Computed values

rSCAN predicts that the (010) surface of HfSiO4 (space group Cmmm) (13.1 Å film) (remark: doubtful: it includes the strain energy of another functional's geometry) has a surface formation energy of 1.44 J/m^2.

DFT-PBEsol predicts that the alpha-copper indium selenide (110) surface (8.3 Å film) (remark: doubtful: it includes the strain energy of another functional's geometry) has a surface formation energy of 0.40 J/m^2.

MACE-MPA-0 (machine-learned potential) predicts that the tetragonal IrNiCuAl₃ (110) surface (space group P4mm, tetragonal) (4.2 Å film) has a surface formation energy of 1.47 J/m^2.

DFT-PBEsol gives the orthorhombic CdZnSSe (010) surface (space group Pmc2₁, orthorhombic) (14.1 Å film) a surface formation energy of 0.39 J/m^2.

PET-OMat-S (machine-learned potential) gives the trigonal Co₂NiSi₆ (10-10) surface (space group P-3m1, trigonal) (9.8 Å film) a surface formation energy of 1.73 J/m^2.

Experimentally, Al2O3 (R-3c) has a mean surface energy of 1 J/m² (from equilibrium with liquid nickel, sessile drop). rigid-ion Morse (force field) gives the (0001) surface of α-Al2O3 (space group R-3c) (6.6 Å film) a surface formation energy of 2.66 J/m^2.

PET-OMat-S (machine-learned potential) predicts that the (100) surface of In5P3As2 (space group I-4m2) (6.4 Å film) has a surface formation energy of 0.55 J/m^2.

rSCAN predicts that the tetragonal Cu₄Zn (110) surface (space group I4/m, tetragonal) (4.1 Å film) (remark: doubtful: it includes the strain energy of another functional's geometry) has a surface formation energy of 1.80 J/m^2.